DFT results

We ran r2SCAN on cubic sodium tetraselenophosphate and found that its strongest IR peak position is 411 cm⁻¹, its absolute infrared intensity of the most intense band is 730 km/mol, its total intensity of the IR-active modes is 1504 km/mol and its wavenumber of the highest-lying longitudinal polar phonon is 429 cm⁻¹.

We ran r²SCAN+rVV10 and r²SCAN on orthorhombic Ba₂CdTe₃ (space group Pnma) and found that its strongest IR peak position is 97 cm⁻¹, its absolute infrared intensity of the most intense band is 177 km/mol, its total intensity of the IR-active modes is 848 km/mol and its wavenumber of the highest-lying longitudinal polar phonon is 162 cm⁻¹.